Simulation summary

At the PBE+D3(BJ) level, an atomically thin sheet of rhombohedral antimony triselenide (1 layer thick) shows an electron affinity χ of 4.80 eV. Experimentally, Sb2Se3 (Pnma) has an electron affinity of 4.15 eV. According to DFT-PBE, cubic boron antimonide(1 1 0) (film 3.7 angstroms in thickness) has an electron affinity χ of 4.09 eV. According to PBE+D3, Te incorporated on the Bi sublattice in cubic sodium bismuthide (1 out of 8) has a theoretical HOMO-LUMO gap of 0.000 eV. According to r2SCAN+D3(BJ), Sb incorporated on the Se sublattice (site 3 of 3) in Sn₄Se₇S (space group P3m1, no. 156) (1 out of 21) has a substitution energy E_sub of 1.92 eV. At the rev-vdW-DF2 level, L12 AgPt₃ (space group Pm3̄m, no. 221) shows a compression modulus of 218 GPa. At the DFT-PBE level, a neutral P antisite on the As site in In₃AlP₃As (space group Pm, no. 6) (supercell size: 32 atoms) shows an average outward displacement of the defect's nearest neighbors of -0.066 Å and a max. displacement of host atoms of 0.072 Å. At the DFT-PBEsol level, a (010) film of ZrO2 (about 8 Å thick, with Sn for the outermost Zr) shows an ionisation energy of 5.89 eV. According to rVV10, S incorporated on the I sublattice (site 3 of 6) in 6H-lead(II) iodide (space group P3m1, no. 156) (1 out of 24) has a total magnetic moment per cell of 1 μ_B and a highest spin magnetic moment among all atomic sites of 0.263 μ_B. At the DFT-PBE level, Pd₁₂InPb₃ (space group Im3̄m, no. 229) shows a V/N of 17.4 Å³ per atom. At the DFT-PBEsol level, the (112̄0) surface plane of LiBC (lithium borocarbide) (space group P6₃/mmc, no. 194) (film 6.9 angstroms in thickness) shows an electron affinity χ of 3.40 eV. According to SevenNet-0 (machine-learned potential), MgGeTi2O6 (space group R3) has a maximum zone-centre phonon frequency ω_max of the modelled cell of 645.0 cm-1. At the rSCAN level, a sheet of AlCl3 (space group C2/m) (2 layers) shows a hole effective mass (harmonic mean over directions) of 1.818 m₀. At the DFT-PBEsol level, AgZr₂(0 0 1) (space group I4/mmm, no. 139) (film 18.2 angstroms in thickness) shows a vacuum work function of 3.84 eV. According to HSE06+D3(BJ), NaSnN (space group P6₃mc, no. 186) has a theoretical widest DOS gap near the Fermi level E_F of 1.903 eV and a theoretical HOMO-LUMO gap of 1.903 eV. At the rSCAN level, Mg₃P₂ (magnesium phosphide) (space group Pn3̄m, no. 224) shows a theoretical band gap of 1.39 eV. Experiment gives Mg3P2 (Ia-3) a band gap of 1.6 eV (approximate value). At the DFT (LDA) level, an atomically thin sheet of ZnI₂ (zinc diiodide) (space group P4₂/nmc, no. 137) (thickness of 2 layers) shows an ionisation energy of 5.97 eV. At the DFT-PBE level, InGaAl₂N₄(112̄0) (space group P3m1, no. 156) (film 4.9 angstroms in thickness) shows a theoretical direct band gap of 0.979 eV. At the MACE-MPA-0 (machine-learned potential) level, KBiO₃ (potassium bismuthate) (space group R3̄, no. 148) shows a V/N of 18.1 Å³ per atom. At the r2SCAN+D3(BJ) level, TiSnS₃Se (space group P3m1, no. 156) shows a theoretical widest DOS gap near the Fermi level E_F of 0.268 eV and a theoretical HOMO-LUMO gap of 0.268 eV. At the SevenNet-0 (machine-learned potential) level, CrPAs (space group C2/m, no. 12) (remark: doubtful: it relaxed to a cell whose proportions differ from the given one's by over 8%) shows a lowest optical phonon frequency at Γ (imaginary shown as negative) of 47.81 cm-1. At the DFT-r2SCAN level, Sn₃PtSe₈ (space group P3̄m1, no. 164) (remark: doubtful: it includes the strain energy of another functional's geometry) shows a ΔE_f of -0.42 eV atom⁻¹. According to RPBE, the (010) surface of Ta2O5 (space group Cmmm) (19.5 Å film) has an electron affinity χ of 4.70 eV. Experimentally, Ta2O5 (phase not stated) has an electron affinity of 3.3 eV. According to PET-MAD-S 1.6 (machine-learned potential), Ca incorporated on the Cs sublattice in Cs₂SeBr₆ (cesium hexabromoselenate) (space group Fm3̄m, no. 225) (1 out of 8) has a substitution energy E_sub of -0.78 eV. At the SCAN level, δ′-niobium mononitride shows an electronic density of states near the Fermi level (within about 0.4 eV) of 0.182 states/eV per atom. According to PBE+D3(BJ), the (11-20) surface of NaLiCl2 (space group R-3m) (11.3 Å film) has an electron affinity χ of 1.78 eV. At the PBEsol+D3(BJ) level, an atomically thin sheet of 1T-tin(IV) selenide (thickness of 2 layers) shows an electron band mass of 0.30 m₀. According to DFT-PBEsol, Pd₂GeSi(1 0 0) (space group P2₁, no. 4) (film 4.9 angstroms in thickness) has a vacuum work function of 4.58 eV. At the PET-MAD-S 1.6 (machine-learned potential) level, In₂Al₃P₃As₂ (space group R3m, no. 160) shows a compression modulus of 68 GPa. According to DFT (LDA), Mg₄SnPbO₈ (space group F4̄3m, no. 216) has an electron band mass of 0.23 m₀. According to DFT-r2SCAN, Bi₄S₃Te₃(0 1 0) (space group Cm, no. 8) (film 8.4 angstroms in thickness) has an electron affinity χ of 3.91 eV. At the WC level, the (1 1 0) surface plane of SnS₂ (tin(IV) sulfide) (space group I4̄2d, no. 122) (film 7.8 angstroms in thickness) shows an electron affinity χ of 4.89 eV. In the lab, SnS2 (P-3m1) shows an electron affinity of 4.16 eV (single crystal, 300 K, slight surface contamination, possible band bending, XPS and IPES). According to DFT-PBE, Eu incorporated on the Al sublattice in zinc-blende aluminum arsenide (1 out of 27) has a total magnetic moment per cell of 6 μ_B and a highest spin magnetic moment among all atomic sites of 6.474 μ_B.